Simulation summary

titanium-doped 4H-SiC (P6_3mc) containing 3.0×10²¹ cm⁻³ of substitutional Ti_C (6.25% of that sublattice), ordered array of neutral impurities on quasi-cubic (k) sites, 4 nearest-neighbor Si, pure host's r2SCAN lattice, local symmetry C1h, spin-orbit coupling neglected by TASK on r²SCAN geometries (remark: not checked against measurements; the structure may be peculiar to so small a cell; the conduction band edge is ill-defined) → change in energy on doping of the fourth-lowest level of the split conduction band edge 0.765 eV, spectral-weight fraction of the fourth-lowest CBM-derived level 8 %